Task: estimate the PET-OMat-S (machine-learned potential) result for In₂Cu₂Ni₃Co (space group Fmmm, orthorhombic) (remark: doubtful: the cell and its end members may not have kept one structure).
Answer: alloy formation enthalpy from the P4/mmm parent compounds Ni₂CuIn and Co₂CuIn 8.811 meV atom⁻¹